First-principles data

Calculations on Y2NS [#194] with r2SCAN yield a 4d orbital population per Y atom (occupied states) of 1.7, an EF-referenced center of mass of the occupied Y 4d partial DOS of -3.41 eV, a 2p orbital population per N atom (occupied states) of 4.1, an EF-referenced center of mass of the occupied N 2p partial DOS of -3.81 eV, a 3p orbital population per S atom (occupied states) of 4.7 and an EF-referenced center of mass of the occupied S 3p partial DOS of -4.68 eV.
Calculations on C5A3 [#36] with r2SCAN yield a 3p orbital population per Al atom (occupied states) of 0.7, an Al 3p-band center vs. VBM (occupied states) of -2.85 eV, a 2p orbital population per O atom (occupied states) of 5.3 and an O 2p-band center vs. VBM (occupied states) of -1.77 eV.
With r2SCAN, we obtain for AgNb(AsO4)2 [#164] a 4p orbital population per As atom (occupied states) of 1.2, an As 4p-band center vs. VBM (occupied states) of -5.10 eV, a 2p orbital population per O atom (occupied states) of 4.9 and an O 2p-band center vs. VBM (occupied states) of -2.89 eV.
Calculations on Ba8ZnGe2 [#12] with r2SCAN yield a 4p orbital population per Ge atom (occupied states) of 4.3 and an EF-referenced center of mass of the occupied Ge 4p partial DOS of -1.42 eV.
Calculations on La2GaGe [#38] with r2SCAN yield a 4p orbital population per Ga atom (occupied states) of 2.1, an EF-referenced center of mass of the occupied Ga 4p partial DOS of -1.76 eV, a 4s orbital population per Ge atom (occupied states) of 1.3, an EF-referenced center of mass of the occupied Ge 4s partial DOS of -8.22 eV, a 4p orbital population per Ge atom (occupied states) of 2.9 and an EF-referenced center of mass of the occupied Ge 4p partial DOS of -2.08 eV.
Calculations on C2H30MgO18S2 [R-3] with r²SCAN+rVV10 yield a 3p orbital population per S atom (occupied states) of 1.3 and a S 3p-band center vs. VBM (occupied states) of -5.56 eV.
Calculations on Co21Sn2B6 [#225] with r2SCAN yield a 2p orbital population per B atom (occupied states) of 2.9 and an EF-referenced center of mass of the occupied B 2p partial DOS of -4.59 eV.
With r2SCAN, we obtain for La3Pd4Ge2 [#12] a 5d orbital population per La atom (occupied states) of 1.9, an EF-referenced center of mass of the occupied La 5d partial DOS of -2.29 eV, a 4f orbital population per La atom (occupied states) of 0.2, an EF-referenced center of mass of the occupied La 4f partial DOS of -1.77 eV, a 4d orbital population per Pd atom (occupied states) of 9.3 and an EF-referenced center of mass of the occupied Pd 4d partial DOS of -3.13 eV.
With r2SCAN, we obtain for Ba4Cu [#221] a 5p orbital population per Ba atom (occupied states) of 6.0, an EF-referenced center of mass of the occupied Ba 5p partial DOS of -14.71 eV, a 3d orbital population per Cu atom (occupied states) of 9.9 and an EF-referenced center of mass of the occupied Cu 3d partial DOS of -3.01 eV.
With r²SCAN+U+rVV10, we obtain for CsKVBr6 [#8] a 5p orbital population per Cs atom (occupied states) of 6.0, a Cs 5p-band center vs. VBM (occupied states) of -6.72 eV, a 3p orbital population per K atom (occupied states) of 6.0, a K 3p-band center vs. VBM (occupied states) of -12.62 eV, a 3d orbital population per V atom (occupied states) of 3.4 and a V 3d-band center vs. VBM (occupied states) of -2.44 eV.
Calculations on Cs2VI5Cl [#8] with r²SCAN+U+rVV10 yield a 5p orbital population per Cs atom (occupied states) of 6.0, an EF-referenced center of mass of the occupied Cs 5p partial DOS of -7.41 eV, a 3d orbital population per V atom (occupied states) of 3.5, an EF-referenced center of mass of the occupied V 3d partial DOS of -2.11 eV, a 5p orbital population per I atom (occupied states) of 5.4 and an EF-referenced center of mass of the occupied I 5p partial DOS of -1.56 eV.
With r²SCAN+rVV10, we obtain for Sn4AsTe3 [#123] a 5s orbital population per Sn atom (occupied states) of 1.8, an EF-referenced center of mass of the occupied Sn 5s partial DOS of -6.27 eV, a 5p orbital population per Sn atom (occupied states) of 2.0, a 4s orbital population per As atom (occupied states) of 1.7, an EF-referenced center of mass of the occupied As 4s partial DOS of -10.41 eV and a 4p orbital population per As atom (occupied states) of 3.6.
Calculations on Cs2RbPb2I7 [#139] with r²SCAN+rVV10 yield a 5p orbital population per Cs atom (occupied states) of 6.0, a Cs 5p-band center vs. VBM (occupied states) of -8.14 eV, a 4p orbital population per Rb atom (occupied states) of 6.0, a Rb 4p-band center vs. VBM (occupied states) of -11.09 eV, a 6s orbital population per Pb atom (occupied states) of 2.0 and a Pb 6s-band center vs. VBM (occupied states) of -7.13 eV.
With r²SCAN+rVV10, we obtain for AgCuSbTe3 [#11] a 4d orbital population per Ag atom (occupied states) of 9.8, an EF-referenced center of mass of the occupied Ag 4d partial DOS of -4.52 eV, a 3d orbital population per Cu atom (occupied states) of 9.7, an EF-referenced center of mass of the occupied Cu 3d partial DOS of -2.84 eV, a 5s orbital population per Sb atom (occupied states) of 1.9 and an EF-referenced center of mass of the occupied Sb 5s partial DOS of -9.02 eV.
Calculations on ReTeSeCl4 [#82] with r²SCAN+rVV10 yield a 5d orbital population per Re atom (occupied states) of 5.6, a Re 5d-band center vs. VBM (occupied states) of -2.67 eV, a 5s orbital population per Te atom (occupied states) of 1.9, a Te 5s-band center vs. VBM (occupied states) of -10.71 eV, a 5p orbital population per Te atom (occupied states) of 3.1 and a 4p orbital population per Se atom (occupied states) of 4.0.
Calculations on La7BiS5 [Cmcm] with r²SCAN+rVV10 yield a 6p orbital population per Bi atom (occupied states) of 3.6, an EF-referenced center of mass of the occupied Bi 6p partial DOS of -2.51 eV, a 3p orbital population per S atom (occupied states) of 4.4 and an EF-referenced center of mass of the occupied S 3p partial DOS of -4.60 eV.
With r2SCAN, we obtain for Sr4Mg3Ir2 [C2/m] a 5d orbital population per Ir atom (occupied states) of 8.9 and an EF-referenced center of mass of the occupied Ir 5d partial DOS of -1.82 eV.
Calculations on BaIn4F12 [Im-3m] with r2SCAN yield a 5p orbital population per Ba atom (occupied states) of 5.9, an EF-referenced center of mass of the occupied Ba 5p partial DOS of -14.21 eV, a 5s orbital population per In atom (occupied states) of 0.8, an EF-referenced center of mass of the occupied In 5s partial DOS of -5.87 eV, a 5p orbital population per In atom (occupied states) of 0.5 and an EF-referenced center of mass of the occupied In 5p partial DOS of -7.80 eV.
With r2SCAN, we obtain for CsRb2EuF6 [#12] a 5p orbital population per Cs atom (occupied states) of 5.9, a Cs 5p-band center vs. VBM (occupied states) of -6.27 eV, a 4p orbital population per Rb atom (occupied states) of 6.0, a Rb 4p-band center vs. VBM (occupied states) of -8.96 eV, a 5d orbital population per Eu atom (occupied states) of 1.0 and a Eu 5d-band center vs. VBM (occupied states) of -3.02 eV.
With r2SCAN, we obtain for Sr2Pd4ZnGa3 [#115] a 4p orbital population per Ga atom (occupied states) of 2.4 and an EF-referenced center of mass of the occupied Ga 4p partial DOS of -2.66 eV.
Calculations on ScAg3 [#223] with r2SCAN yield a 3d orbital population per Sc atom (occupied states) of 2.0, an EF-referenced center of mass of the occupied Sc 3d partial DOS of -2.23 eV, a 4d orbital population per Ag atom (occupied states) of 9.8 and an EF-referenced center of mass of the occupied Ag 4d partial DOS of -5.36 eV.
Calculations on KPb2LaCl8 [#47] with r²SCAN+rVV10 yield a 4f orbital population per La atom (occupied states) of 0.2, a La 4f-band center vs. VBM (occupied states) of -1.27 eV, a 3p orbital population per Cl atom (occupied states) of 5.5 and a Cl 3p-band center vs. VBM (occupied states) of -1.55 eV.
With r2SCAN, we obtain for CuPt-type InGaP2 a 3p orbital population per P atom (occupied states) of 3.8 and a P 3p-band center vs. VBM (occupied states) of -2.88 eV.
Calculations on La2ZrIr3Ge4 [P-4m2] with r2SCAN yield a 5d orbital population per Ir atom (occupied states) of 8.1, an EF-referenced center of mass of the occupied Ir 5d partial DOS of -2.79 eV, a 4s orbital population per Ge atom (occupied states) of 1.4, an EF-referenced center of mass of the occupied Ge 4s partial DOS of -9.05 eV, a 4p orbital population per Ge atom (occupied states) of 2.8 and an EF-referenced center of mass of the occupied Ge 4p partial DOS of -3.36 eV.